DFT results

clean Mo(110) surface, reacted hexafluorobutadiene (split into C4F4 (on Mo) and 2 × F (on Mo)), 0.89 nm⁻² coverage by r²SCAN on r²SCAN+rVV10 geometries (remark: other products may be lower) → adsorbate-modified work function 5.14 eV
(111) face of TiN with a full O adlayer, one-third H-capped, occupying the positions of the missing next N layer, reacted HNMe2 (turned into C2H8N (with H from the slab, with no bond to the surface)), 1.08 nm⁻² coverage by r²SCAN on r²SCAN+rVV10 geometries (remark: an idealized termination; other products may be lower) → adsorbate-modified work function 2.12 eV
Ru(0001) with one fcc-bound H atom per top-layer Ru atom, reacted ZrCp(NMe2)3 (turned into C11H24N3Zr (with H from the slab, with no bond to the surface)), 0.99 nm⁻² coverage by r²SCAN on r²SCAN+rVV10 geometries (remark: other products may be lower) → adsorbate-modified work function 2.54 eV
clean Ir(111) surface, reacted H2Se (split into Se (on Ir) and 2 × H (on Ir)), 0.98 nm⁻² coverage by r²SCAN on r²SCAN+rVV10 geometries (remark: other products may be lower) → adsorbate-modified work function 5.24 eV
clean RuAl(110) surface, reacted HI (split into I (on Ru) and H (on Ru)), 1.00 nm⁻² coverage by r²SCAN on r²SCAN+rVV10 geometries (remark: other products may be lower) → adsorbate-modified work function 4.72 eV
NiSi(010) (clean surface, Pnma indexing, b = shortest axis), intact adsorbed Si2Cl6, 0.89 nm⁻² coverage by r²SCAN on r²SCAN+rVV10 geometries (remark: the thin slab distorts; the surface is metastable, as it has a lower form; at best metastable, as a reacted form is lower) → adsorbate-modified work function 4.24 eV
clean W(110) surface, intact adsorbed MoCl5, 0.88 nm⁻² coverage by r²SCAN on r²SCAN+rVV10 geometries (remark: may be in another magnetic state; at best metastable, as a reacted form is lower) → adsorbate-modified work function 5.63 eV
clean Cu(111) surface, intact adsorbed PH3, 1.14 nm⁻² coverage by r²SCAN on r²SCAN+rVV10 geometries → adsorbate-modified work function 4.04 eV
clean NiAl(110) surface, intact adsorbed BCl3, 1.08 nm⁻² coverage by r²SCAN on r²SCAN+rVV10 geometries → adsorbate-modified work function 5.13 eV
bare Rh(111), reacted Ta(NMe2)5 (split into C8H24N4Ta (on Rh) and C2H6N (on Rh)), coverage 1.01 per nm² by r²SCAN on r²SCAN+rVV10 geometries (remark: other products may be lower) → adsorbate-modified work function 3.16 eV
clean Co(0001) surface, intact adsorbed MoF6, 1.19 nm⁻² coverage by r²SCAN on r²SCAN+rVV10 geometries (remark: at best metastable, as a reacted form is lower) → adsorbate-modified work function 5.88 eV
bare CoSi2(111), ending in a Si-Co-Si trilayer, reacted F2 (split into 2 × F (on Si)), coverage 0.91 per nm² by r²SCAN on r²SCAN+rVV10 geometries (remark: other products may be lower) → adsorbate-modified work function 5.45 eV